DFT results

HSE06 + spin-orbit coupling gives electrons in the conduction band of cubic Cs2NaYCl6 (space group Fm-3m) a maximum PF/τ at room temperature of 16 ×10¹⁰ W/(m K² s), a maximum PF/τ at 600 K of 32 ×10¹⁰ W/(m K² s) and a maximum PF/τ at 900 K of 37 ×10¹⁰ W/(m K² s).